| Formula | System | Functional | Result |
|---|---|---|---|
| single gas-phase pair of neutral O and Re atoms | lowest electronic state found, spin-unrestricted | scalar-relativistic r²SCAN | spin-squared expectation value ⟨S²⟩ at 0.2 Å 0.76; spin-squared expectation value ⟨S²⟩ at 0.25 Å 0.76; spin-squared expectation value ⟨S²⟩ at 0.3 Å 0.77; spin-squared expectation value ⟨S²⟩ at 0.35 Å 0.77; spin-squared expectation value ⟨S²⟩ at 0.4 Å 0.76; spin-squared expectation value ⟨S²⟩ at 0.45 Å 0.76 |
| single gas-phase pair of neutral He and Co atoms | lowest electronic state found, spin-unrestricted | scalar-relativistic r²SCAN | spin-squared expectation value ⟨S²⟩ at 1.2 Å 1.21; spin-squared expectation value ⟨S²⟩ at 1.3 Å 1.38; spin-squared expectation value ⟨S²⟩ at 1.4 Å 3.76; spin-squared expectation value ⟨S²⟩ at 1.5 Å 3.76; spin-squared expectation value ⟨S²⟩ at 1.6 Å 3.76; spin-squared expectation value ⟨S²⟩ at 1.8 Å 3.75 |
| single gas-phase pair of neutral Sr and Ru atoms | lowest electronic state found, spin-unrestricted | scalar-relativistic r²SCAN | spin-squared expectation value ⟨S²⟩ at 1.4 Å 0.00; spin-squared expectation value ⟨S²⟩ at 1.5 Å 0.00; spin-squared expectation value ⟨S²⟩ at 1.6 Å 0.00; spin-squared expectation value ⟨S²⟩ at 1.8 Å 0.00; spin-squared expectation value ⟨S²⟩ at 2 Å 2.02; spin-squared expectation value ⟨S²⟩ at 2.2 Å 2.05 |
| an isolated pair of neutral Sn and Au atoms | lowest electronic state found, spin-unrestricted | scalar-relativistic r²SCAN | spin-squared expectation value ⟨S²⟩ at 0.4 Å 0.76; spin-squared expectation value ⟨S²⟩ at 0.45 Å 0.75; spin-squared expectation value ⟨S²⟩ at 0.5 Å 0.75; spin-squared expectation value ⟨S²⟩ at 0.6 Å 1.76; spin-squared expectation value ⟨S²⟩ at 0.7 Å 0.76; spin-squared expectation value ⟨S²⟩ at 0.8 Å 0.75 |